We ran DFT (r2SCAN) on ErNiSi (space group Pnma) (remark: 4f levels left out) and found that its calculated band gap is 0.00 eV.